First-principles data

Q: What does PBE give for cubic perovskite PbRbI3 (remark: without LO-TO splitting)?
A: The ω_max(Γ) is 63 cm-1.

Task: estimate the PET-OMat-S (machine-learned potential) result for Hf2N2S in P63/mmc, #194 (-3% biaxial strain parallel to (0001)).
Answer: lowest zone-centre optic mode frequency (negative when imaginary) 53.21 cm-1

Task: estimate the MACE-MPA-0 (machine-learned potential) result for PbHgSTe in R3m, #160 (remark: doubtful: it relaxed to a cell whose proportions differ from the given one's by over 8%; without LO-TO splitting).
Answer: ω_max(Γ) 200 cm-1

Task: estimate the PBEsol result for cubic SrTiO3 in Pm-3m (+2% uniaxial strain along [110]).
Answer: hole eff. mass (directional harmonic avg.) 1.136 m_e, strain energy 4.163 meV atom⁻¹ and uniaxial stress σ (positive in tension) 5.577 GPa

Task: estimate the mBJ result for SrSnF4 in P21.
Answer: conduction-band effective mass 1.09 m_e

Task: estimate the PBEsol result for CdMg3S4 in P-6m2, #187.
Answer: formation energy from the elements -1.19 eV/atom

Q: What does PBE give for Al4GaInN6 in Cm, #8 (-3% biaxial strain parallel to (010))?
A: The V/N is 11.2 Å3/atom.

Task: estimate the LDA result for Ga6PtIr in P-6m2, #187 (under 4 GPa pressure).
Answer: density of electronic states g(E) within roughly 0.2 eV on either side of the Fermi level 0.351 states/eV per atom

Task: estimate the r²SCAN result for PdPtIr2Si4 in Pm, #6 (+0.8% biaxial strain parallel to (001)).
Answer: lattice parameter a 5.510 angstrom, b-axis lattice constant 3.554 angstrom, c-axis lattice parameter 6.027 angstrom, crystal density 11.23 g/cm³, nearest-neighbor distance averaged over all atoms 2.411 angstrom and minimum first-shell coordination distance d_min of Pt 2.442 angstrom

Q: What does rev-vdW-DF2 give for GeSi3C in R3m, #160?
A: The density of electronic states g(E) within roughly 0.2 eV on either side of the Fermi level is 0.070 states/eV per atom.

Task: estimate the PBEsol result for VSi in Fm-3m, #225.
Answer: V/N 14.2 Å3/atom

Q: What does vdW-DF-C09 give for InAg2Mg in Fm-3m, #225 (with the lattice vectors of MgAg2Cd)?
A: The density of electronic states g(E) within roughly 0.2 eV on either side of the Fermi level is 0.196 states/eV per atom and the ⟨v_F⟩ is 14.68 10⁵ m/s.